crystal & case & method & remark & high-frequency relative permittivity ε_∞ perpendicular to c & extraordinary component of the high-frequency dielectric tensor, E ∥ c \\
\hline
wurtzite AlN with Mg on 25% of the cation sites and Ta on 12.5% of the cation sites & stress-free, one quasi-random Al30Mg12Ta6N48 cell & HSE06 hybrid DFT & the same calculation in r2SCAN+rVV10 missed its lab check & 4.58 & 4.87 \\
wz-GaN with a cation-site Gd concentration of 8.33% & (0001)-oriented film at -2% biaxial strain, single Ga44Gd4N48 special quasirandom structure & DFT-LDA & the same calculation in r2SCAN+rVV10 missed its lab check & 5.85 & 6.15 \\
wz-AlN with a cation-site Gd concentration of 16.7% & (0001)-oriented film at +3% biaxial strain, single Al40Gd8N48 special quasirandom structure & r2SCAN meta-GGA & the same calculation in r2SCAN+rVV10 missed its lab check & 4.88 & 4.97 \\
wurtzite GaN with Mg on 8.33% of the cation sites and Hf on 8.33% of the cation sites & (0001) film at +2% biaxial strain, one quasi-random Ga40Mg4Hf4N48 cell & r2SCAN meta-GGA & the same calculation in r2SCAN+rVV10 missed its lab check & 5.63 & 5.72 \\
wurtzite Al0.75Sc0.25N with 2.08% of the anions replaced by P & fully relaxed, single Al36Sc12PN47 SQS & HSE06 hybrid DFT & the same calculation in r2SCAN+rVV10 missed its lab check & 4.69 & 4.93 \\
wurtzite-structure GaN containing 8.33 at.% lithium and 8.33 at.% tantalum relative to total cations & fully relaxed, single Ga40Li4Ta4N48 SQS & DFT (PBEsol) & the same calculation in r2SCAN+rVV10 missed its lab check & 6.32 & 6.73 \\
wurtzite-structure GaN containing 8.33 at.% calcium and 8.33 at.% hafnium relative to total cations & (0001)-oriented film at 0% biaxial strain, single Ga40Ca4Hf4N48 special quasirandom structure & r2SCAN+rVV10 & this method missed its lab check & 5.64 & 5.82 \\
wurtzite-structure GaN containing 6.25 at.% magnesium and 2.08 at.% molybdenum relative to total cations & fully relaxed, single Ga44Mg3MoN48 SQS & r2SCAN meta-GGA & the same calculation in r2SCAN+rVV10 missed its lab check & 5.56 & 5.78 \\
wz-ZnO with a cation-site Mg concentration of 50% & (0001)-oriented film at -1% biaxial strain, single Zn24Mg24O48 special quasirandom structure & DFT-LDA & the same calculation in r2SCAN+rVV10 missed its lab check & 3.67 & 3.77 \\
wz-GaN with a cation-site B concentration of 16.7% & (0001)-oriented film at +2% biaxial strain, single Ga40B8N48 special quasirandom structure & r2SCAN meta-GGA & the same calculation in r2SCAN+rVV10 missed its lab check & 5.51 & 5.50 \\
wurtzite-structure GaN containing 25 at.% calcium and 25 at.% zirconium relative to total cations & fully relaxed, single Ga24Ca12Zr12N48 SQS & DFT-LDA & the same calculation in r2SCAN+rVV10 missed its lab check & 6.55 & 6.68 \\
wurtzite-structure AlN containing 4.17 at.% calcium and 2.08 at.% vanadium relative to total cations & fully relaxed, single Al45Ca2VN48 SQS & r2SCAN+rVV10 & this method missed its lab check & 4.45 & 4.68 \\
wurtzite Al0.67Sc0.33N co-doped with 4.17% C and 4.17% O on the anion sublattice & fully relaxed, single Al32Sc16C2N44O2 SQS & DFT-LDA & the same calculation in r2SCAN+rVV10 missed its lab check & 5.43 & 5.88 \\
wz-Al0.75Sc0.25N with a cation-site B concentration of 8.33% & (0001)-oriented film at +3% biaxial strain, single Al32Sc12B4N48 special quasirandom structure & DFT-LDA & the same calculation in r2SCAN+rVV10 missed its lab check & 5.36 & 5.62 \\
wurtzite-structure GaN containing 8.33 at.% magnesium and 8.33 at.% zirconium relative to total cations & fully relaxed, single Ga40Mg4Zr4N48 SQS & DFT (PBEsol) & the same calculation in r2SCAN+rVV10 missed its lab check & 6.10 & 6.31 \\
wurtzite Al0.67Sc0.33N with B on 8.33% of the cation sites & (0001) film at +3% biaxial strain, one quasi-random Al28Sc16B4N48 cell & r2SCAN+rVV10 & this method missed its lab check & 5.18 & 5.51 \\
wurtzite Al0.67Sc0.33N with Ga on 16.7% of the cation sites & stress-free, one quasi-random Al24Sc16Ga8N48 cell & r2SCAN+rVV10 & this method missed its lab check & 5.16 & 5.39 \\
wz-Ga0.75Sc0.25N with a cation-site Gd concentration of 16.7% & fully relaxed, single Ga28Sc12Gd8N48 SQS & r2SCAN meta-GGA & the same calculation in r2SCAN+rVV10 missed its lab check & 6.05 & 6.17 \\
wurtzite-structure GaN containing 4.17 at.% magnesium and 2.08 at.% tantalum relative to total cations & fully relaxed, single Ga45Mg2TaN48 SQS & r2SCAN meta-GGA & the same calculation in r2SCAN+rVV10 missed its lab check & 5.42 & 5.60 \\
wz-Al0.83Sc0.17N with a cation-site Y concentration of 8.33% & fully relaxed, single Al36Sc8Y4N48 SQS & DFT (PBEsol) & the same calculation in r2SCAN+rVV10 missed its lab check & 5.28 & 5.53 \\
wurtzite-structure GaN containing 4.17 at.% magnesium and 2.08 at.% niobium relative to total cations & fully relaxed, single Ga45Mg2NbN48 SQS & DFT-LDA & the same calculation in r2SCAN+rVV10 missed its lab check & 5.76 & 5.97 \\
wurtzite Zn0.67Mg0.33O doped with Sc (4.17% of cation sites), charge-compensated by cation vacancies (2.08% of cation sites) & fully relaxed, single Zn29Mg16Sc2O48 SQS & HSE06 hybrid DFT & the same calculation in r2SCAN+rVV10 missed its lab check & 3.30 & 3.36 \\
w-Al0.75Sc0.25N with mutually compensating cation and nitrogen vacancies (4.17% and 4.17% of the respective sublattices) & fully relaxed, single Al34Sc12N46 SQS & r2SCAN+rVV10 & this method missed its lab check & 4.81 & 4.98 \\
wurtzite Al0.75Sc0.25N with P on 4.17% of the anion sites & stress-free, one quasi-random Al36Sc12P2N46 cell & r2SCAN+rVV10 & this method missed its lab check & 5.03 & 5.29 \\